According to DFT-PBE, Al3PAsSb (Cm) (+4.5% biaxial strain in the (001) plane, other dimensions held) has an E_strain of 43.20 meV per atom and a half-trace of the in-plane stress tensor (compression negative) of 5.656 GPa.

According to Tersoff (force field), carborundum (SiC) (Cm) (+0.8% uniaxial strain along [010]) (remark: doubtful: it relaxed to a cell whose proportions differ from the given one's by over 8%) has an E_strain of 0.548 meV per atom and a longitudinal stress in uniaxial tension (+) or compression (−) of 1.954 GPa.

According to PET-OMAD-S+D3(BJ) (machine-learned potential), sodium lanthanum titanate (NaLaTi2O6) (P4/mmm) (+1.6% uniaxial strain along [110]) has an E_strain of 2.314 meV per atom and a longitudinal stress in uniaxial tension (+) or compression (−) of 3.827 GPa.

According to DFT-PBEsol, MgZn2Te3 (P3m1) (+1.6% biaxial strain in the (11-20) plane) has an E_strain of 3.614 meV per atom and a half-trace of the in-plane stress tensor (compression negative) of 1.265 GPa.

At the DFT (LDA) level, ZnHgSeTe (Pmm2) (+4.5% biaxial strain in the (001) plane) shows an E_strain of 17.88 meV per atom and a half-trace of the in-plane stress tensor (compression negative) of 2.233 GPa.

According to PET-MAD-S 1.6 (machine-learned potential), Al2PAs (R3m) (+1.2% biaxial strain in the (0001) plane) has an E_strain of 3.079 meV per atom and a half-trace of the in-plane stress tensor (compression negative) of 1.894 GPa.

According to DFT-PBEsol, wurtzite boron nitride (-3% biaxial strain in the (10-10) plane) has an E_strain of 37.38 meV per atom and a half-trace of the in-plane stress tensor (compression negative) of -35.34 GPa.

At the EAM (force field) level, AgCuAl (P3m1) (+2.25% shear strain between [1-100] and [11-20]) shows an E_strain of 1.043 meV per atom and a shear stress of 0.964 GPa.

According to PET-OMat-S (machine-learned potential), MnFePd3Co3 (P2/m) (+1.5% biaxial strain in the (010) plane) has an E_strain of 1.866 meV per atom and a half-trace of the in-plane stress tensor (compression negative) of 1.445 GPa.

According to SevenNet-0+D3(BJ) (machine-learned potential), GeSi3O8 (C2) (-0.75% biaxial strain in the (001) plane) has an E_strain of 0.311 meV per atom and a half-trace of the in-plane stress tensor (compression negative) of -0.467 GPa.

According to PBE+D3(BJ), 2H-tungsten(IV) selenide (-3.6% uniaxial strain along [0001]) has an E_strain of 6.839 meV per atom and a longitudinal stress in uniaxial tension (+) or compression (−) of -3.282 GPa.

At the MACE-MPA-0 (machine-learned potential) level, HfWC2 (R-3m) (-1% uniaxial strain along [1-100]) shows an E_strain of 1.481 meV per atom and a longitudinal stress in uniaxial tension (+) or compression (−) of -4.227 GPa.

At the r²SCAN+SOC level, NiAs-type SnCu (P63/mmc) (-3% uniaxial strain along [0001]) (remark: doubtful) shows an E_strain of 7.573 meV per atom.

At the PET-MAD-S 1.6 (machine-learned potential) level, Al6P2As3Sb (Cm) (+1.6% uniaxial strain along [001], other dimensions held) shows an E_strain of 2.704 meV per atom and a longitudinal stress in uniaxial tension (+) or compression (−) of 2.302 GPa.

According to PET-OMat-S (machine-learned potential), ordered Fe2Sb0.5As0.5 (P4mm) (-3.6% biaxial strain in the (110) plane, other dimensions held) has an E_strain of 38.49 meV per atom and a half-trace of the in-plane stress tensor (compression negative) of -12.21 GPa.

According to PET-OMat-S (machine-learned potential), NiCo2As2Cl2 (Cm) (+1.5% shear strain between [010] and [001]) has an E_strain of 0.289 meV per atom and a shear stress of 0.357 GPa.

At the PET-OMat-S (machine-learned potential) level, ordered Ga1.5Al0.5NP (Cm) (-2.4% uniaxial strain along [010]) shows an E_strain of 5.134 meV per atom and a longitudinal stress in uniaxial tension (+) or compression (−) of -4.310 GPa.

According to PW91, CdAs2 (I4122) (+3% biaxial strain in the (001) plane, other dimensions held) has an E_strain of 10.36 meV per atom and a half-trace of the in-plane stress tensor (compression negative) of 1.869 GPa.

According to MACE-MPA-0 (machine-learned potential), CuRh2O4 (Fd-3m) (+1% biaxial strain in the (001) plane, other dimensions held) has an E_strain of 1.989 meV per atom and a half-trace of the in-plane stress tensor (compression negative) of 2.757 GPa.

At the MACE-MPA-0 (machine-learned potential) level, Pb2TiSnO6 (P4mm) (+3.6% biaxial strain in the (110) plane, other dimensions held) shows an E_strain of 22.52 meV per atom and a half-trace of the in-plane stress tensor (compression negative) of 6.376 GPa.

According to DFT-PBE, ordered In0.5Ga0.5P0.5Sb0.5 (P3m1) (+1% biaxial strain in the (0001) plane, other dimensions held) has an E_strain of 1.837 meV per atom and a half-trace of the in-plane stress tensor (compression negative) of 1.317 GPa.

At the vdW-DF-C09 level, LiBiPb2O6 (R3) (-0.5% biaxial strain in the (0001) plane) shows an E_strain of 0.390 meV per atom and a half-trace of the in-plane stress tensor (compression negative) of -0.875 GPa.

At the PBE+D3 level, ordered In0.75Ga0.25Sb0.25As0.75 (Pm) (-1.5% biaxial strain in the (001) plane) shows an E_strain of 4.106 meV per atom and a half-trace of the in-plane stress tensor (compression negative) of -1.528 GPa.

At the PET-OMAD-S (machine-learned potential) level, Sc3AlO6 (Cm) (+1.6% uniaxial strain along [010]) shows an E_strain of 2.424 meV per atom and a longitudinal stress in uniaxial tension (+) or compression (−) of 4.293 GPa.

At the PET-OMat-S (machine-learned potential) level, BaAg2O2 (I41/amd) (+1% biaxial strain in the (110) plane) shows an E_strain of 1.266 meV per atom and a half-trace of the in-plane stress tensor (compression negative) of 1.028 GPa.

At the PET-OMAD-S (machine-learned potential) level, K2PdC2 (P-3m1) (-2.25% biaxial strain in the (10-10) plane, other dimensions held) shows an E_strain of 13.35 meV per atom and a half-trace of the in-plane stress tensor (compression negative) of -4.271 GPa.

According to DFT-PBE, Ge5Si7 (P3m1) (-1.5% biaxial strain in the (10-10) plane) has an E_strain of 5.755 meV per atom and a half-trace of the in-plane stress tensor (compression negative) of -2.830 GPa.

At the DFT (LDA) level, Ge5Si (Imm2) (-3% uniaxial strain along [100], other dimensions held) shows an E_strain of 10.38 meV per atom and a longitudinal stress in uniaxial tension (+) or compression (−) of -5.336 GPa.

According to GFN1-xTB (tight binding), InGa2AlP4 (Cm) (-2% biaxial strain in the (010) plane) has an E_strain of 7.984 meV per atom and a half-trace of the in-plane stress tensor (compression negative) of -2.828 GPa.

At the PET-OMAD-S (machine-learned potential) level, beta-quartz silicon dioxide (+2.4% biaxial strain in the (0001) plane, other dimensions held) shows an E_strain of 13.33 meV per atom and a half-trace of the in-plane stress tensor (compression negative) of 6.248 GPa.

At the Stillinger-Weber (force field) level, HgZn2SeTe2 (P3m1) (-3.6% biaxial strain in the (0001) plane, other dimensions held) shows an E_strain of 33.77 meV per atom and a half-trace of the in-plane stress tensor (compression negative) of -6.398 GPa.

At the PET-OMat-S (machine-learned potential) level, ordered Hf0.5Ti0.5Si2 (Amm2) (+3% biaxial strain in the (001) plane, other dimensions held) shows an E_strain of 27.79 meV per atom and a half-trace of the in-plane stress tensor (compression negative) of 8.982 GPa.